Calculated properties

According to r2SCAN meta-GGA, the (11-20) facet of HfRe3CoIr3 (No. 187) has a surface energy of 2.52 J m-2.
According to r2SCAN+rVV10 with HSE06 band edges, P-6m2 TaN(11-20) on P63mc GaN(11-20) (remark: this method failed a lab check: a barrier's change between two metals on one substrate) has a Schottky barrier height for electrons of 1.27 eV and a Schottky barrier height for holes of 1.93 eV. When TaN on GaN is measured, the Schottky barrier for electrons is 0.68 eV.
At the HSE06 with spin–orbit coupling level, InxGa1−xN (x = 0.375)/InxGa1−xN (x = 0.1875), (10−10) orientation, at the in-plane lattice constant of In0.375Ga0.625N shows a conduction band step from In0.375Ga0.625N to In0.1875Ga0.8125N of 0.271 eV, a calculated bandgap of In0.375Ga0.625N of 1.88 eV and a calculated bandgap of In0.1875Ga0.8125N of 2.16 eV.
At the r2SCAN+rVV10 with HSE06 band edges level, a Bi (01-12) (R-3m) contact on BaZrO3 (100) (Pm-3m) (remark: this method failed a lab check: a barrier's change between two metals on one substrate) shows a Schottky barrier height for electrons of 2.14 eV and a Schottky barrier height for holes of 2.54 eV.
According to r2SCAN+rVV10, the NdMg2 (111) (Fd-3m)/K3Sb (10-10) (P6_3/mmc) interface, fit 2 has a shortest nearest-neighbour distance across the interface of 3.15 Å and an interface dipole (ID) of 2.11 eV.
According to r2SCAN+rVV10 with HSE06 band edges, a RuO2 (100) (P4_2/mnm) contact on BaF2 (110) (Fm-3m) (remark: this method failed a lab check: a barrier's change between two metals on one substrate) has a Schottky barrier height for electrons of 3.15 eV and a Schottky barrier height for holes of 5.68 eV.
At the r2SCAN+rVV10 with HSE06 band edges level, BaO (100) (Fm-3m)/Bi2O2Se (112) (I4/mmm) shows a valence band step from Bi2O2Se to BaO of -0.858 eV and a conduction band step from Bi2O2Se to BaO of 1.42 eV.
According to r2SCAN+rVV10, the Sb2Te (0001) (P-3m1)/Bi2O2Se (103) (I4/mmm) interface (remark: this method failed a lab check: work of separation) has a W_sep of 0.432 J m-2.
According to r2SCAN+rVV10, the LaPt2 (110) (Fd-3m)/AlGaN2 (100) (Pmc2_1) [wurtzite (11-20)] interface has a shortest nearest-neighbour distance across the interface of 2.20 Å and an interface dipole (ID) of -0.896 eV.
According to r2SCAN+rVV10, Fm-3m NaF(100) on Cmc21 Rb2S3(110) has a W_sep of 0.194 J m-2, a shortest nearest-neighbour distance across the interface of 2.84 Å and an interface dipole (ID) of -0.176 eV.
According to r2SCAN+rVV10 with HSE06 band edges, TiS3 (001) (P2_1/m)/In2O3 (100) (Ia-3) has a valence band step from In2O3 to TiS3 of 2.07 eV and a conduction band step from In2O3 to TiS3 of 0.558 eV.
At the r2SCAN+rVV10 with HSE06 band edges level, a CuTe (001) (Pmmn) contact on AlGaAs2 (100) (P-4m2) [zincblende (110)] (remark: this method failed a lab check: a barrier's change between two metals on one substrate) shows a Schottky barrier height for electrons of 1.20 eV and a Schottky barrier height for holes of 0.549 eV.